| compound | symmetry | theory | remark | formation energy [eV per atom] |
|---|---|---|---|---|
| cubic Hg1 Li1 Rb1 Te1 | F-43m | DFT (r2SCAN) | - | -0.70 |
| hexagonal K1 La1 S2 | P6_3/mmc | DFT (PBEsol) | - | -1.93 |
| tetragonal Bi3 Nb2 Ta1 | I4_1md | MACE-MPA-0 (machine-learned potential) | - | 0.43 |
| tetragonal O4 Sn1 V1 | I4_1md | hybrid DFT (HSE06) | - | -2.09 |
| trigonal C8 Mo2 Si3 Ti3 | P3m1 | DFT-LDA | doubtful: it includes the strain energy of another functional's geometry | 0.11 |
| orthorhombic Pt3 Ti5 | Cmmm | DFT (PBEsol) | - | -0.72 |
| cubic Au4 In5 Mg3 | P-43m | DFT (PBEsol) | - | -0.37 |
| cubic Cu4 Mg1 Zr1 | F-43m | DFT (PBEsol) | - | -0.16 |
| trigonal Se2 Te2 V1 W1 | P3m1 | SCAN+rVV10 | - | -0.41 |
| NbMo3Se2Te6 | P3m1 | TPSS | doubtful: it includes the strain energy of another functional's geometry | -0.40 |
| tetragonal Al1 Sn1 Ti6 | P4/mmm | DFT (PBEsol) | - | -0.30 |
| tetragonal Sb1 Ti1 Zn1 | P4/nmm | r2SCAN+SOC | - | -0.17 |